Crystal, Space group, Case, Theory, γ_surf [J/m^2]
ordered Sc0.5Ga0.5N, "P3m1, no. 156", "(11-20) face, 5.0 Å film", PET-OMAD-S+D3(BJ) (machine-learned potential), 1.92
cubic boron nitride, -, "(110) face, 3.8 Å film", PET-MAD-S 1.6 (machine-learned potential), 3.17